First-principles data

With r²SCAN+rVV10, we obtain for the band of the bend of OH bonded to Hf and Si (mixed with the bend of OH bonded to Si; one mode per cell) at the reacting site after the step Hf-O-H* + AlMe3 → Hf-O-AlMe2* + CH4 (earlier: HfCl4 binds at O-H and loses Cl as HCl, then H2O replaces the grafted group's Cl with OH, releasing HCl (three times)) on hydroxylated α-cristobalite SiO<sub>2</sub>(101) (single silanols, 4.9 OH/nm²) (1.6 nm² cell) (remark: not checked against measurements; the product may have lower forms) an absolute IR intensity A per cell (E-field perpendicular to the surface) of 180 km/mol.

Calculations on the band of the skeletal bend at Mo bonded to four F and three O (mixed with the Mo-F stretch of F bonded to Hf and Mo; skeletal bend at Hf bonded to two F and six O; one mode per cell) at the reacting site after the step O-MoF5* + H2O → O-MoF4(OH)* + HF (earlier: MoF6 binds at O-H and loses F as HF) on hydroxylated monoclinic HfO2(-111), with 2.3 terminal OH and 2.3 bridging OH per nm² (1.3 nm² cell) with r²SCAN+rVV10 (remark: not checked against measurements; other bonds also changed, which the equation doesn't show; the product may have lower forms; less sure, as it couples to atoms that were held) yield an absolute IR intensity A per cell (E-field perpendicular to the surface) of 1.2 km/mol.

With r²SCAN+rVV10, we obtain for the band of the symmetric stretch of H bonded to Ge and Si (one mode per cell) at the reacting site after the step Ge2H6(g) → Ge2H5* + H* (at the two atoms of one dimer (bare Si and bare Ge)) on adsorbate-free Si(001)-(2x1) (2.4 nm² cell) (remark: not checked against measurements; the product may have lower forms) an absolute IR intensity A per cell (E-field perpendicular to the surface) of 3.5 km/mol.

Calculations on the band of the bend of NH bonded to three Ru (mixed with the in-plane vibration of H bonded to three Ru; 2 modes per cell) at the reacting site after the step NH2* → NH* + H* (earlier: NH2 is adsorbed alone) on bare Ru(0001) (1.0 nm² cell) with r²SCAN+rVV10 (remark: not checked against measurements; the product may have lower forms) yield an absolute IR intensity A per cell (E-field perpendicular to the surface) of 0.0 km/mol.

Calculations on the band of the scissor of CH2 bonded to C and Si (one mode per cell) at the reacting site after the step N-H* + Si(nPr)(OMe)3 → N-Si(nPr)(OMe)2* + MeOH on β-Si<sub>3</sub>N<sub>4</sub>(0001) (NH<sub>2</sub>: 6.0 nm⁻², NH: 6.0 nm⁻²) (1.5 nm² cell) with r²SCAN+rVV10 (remark: not checked against measurements; the product may have lower forms) yield an absolute IR intensity A per cell (E-field perpendicular to the surface) of 1.2 km/mol.

Calculations on the band of the bend of OH bonded to two Al and Ru (the higher in wavenumber of 2 such; one mode per cell) at the reacting site after the step Ru(chd)(CO)3 → Ru(chd)(CO)2* + CO (chd = 1,3-cyclohexadiene) on hydroxylated alpha-Al<sub>2</sub>O<sub>3</sub> (0001) carrying 15.3 × 10¹⁴ bridging OH/cm² (1.4 nm² cell) with DFT (PBEsol) (remark: not checked against measurements; the product may have lower forms) yield an absolute IR intensity A per cell (E-field perpendicular to the surface) of 30 km/mol.

With rev-vdW-DF2, we obtain for the band of the antisymmetric Si-C stretch of CH3 bonded to Si (mixed with the rock of CH3 bonded to Si; 2 modes per cell) at the reacting site after the step N-H* + SiMe3(NMe2) → N-SiMe3* + HNMe2 on (10-10) face of GaN whose topmost Ga atoms each carry one NH<sub>2</sub> and whose topmost N atoms each carry one H (1.0 nm² cell) (remark: not checked against measurements; the product may have lower forms) an absolute IR intensity A per cell (E-field perpendicular to the surface) of 1.9 km/mol.

Calculations on the band of the symmetric Ga-C stretch of CH3 bonded to Ga (one mode per cell) at the reacting site before the step O-GaMe2* + H2O → O-GaMe(OH)* + CH4 (earlier: GaMe3 binds at O-H and loses Me as CH4) on amorphous InGaZnO4 with 6.9 OH per nm² (1.2 nm² cell) with DFT (PBEsol) (remark: not checked against measurements; one small patch, and a learned potential made the glass; noisy force constants; rough, from few k-points) yield an integrated IR absorption intensity per cell, summed over both in-plane polarisations of 54 km/mol.

Calculations on the band of the scissor of NH2 bonded to Mo and N (one mode per cell) at the reacting site after the step N2H4 → NHNH2* + H* (N2H4 dissociates at a bond to H) on bare Mo(110) surface (1.1 nm² cell) with DFT (PBEsol) (remark: not checked against measurements; the product may have lower forms) yield an absolute IR intensity A per cell (E-field perpendicular to the surface) of 22 km/mol.